Computed values

At the detailed balance with unit sticking on r2SCAN+rVV10//rev-vdW-DF2 level, atomic Cl adsorbed on Mo(321) (remark: the same calculation in rev-vdW-DF2 missed its lab check on binding energies) shows a log10 of the rate constant for desorption in s⁻¹ at 200 °C of -37.4, a log10 of the rate constant for desorption in s⁻¹ at 300 °C of -28.4 and a log10 of the rate constant for desorption in s⁻¹ at 400 °C of -22.1.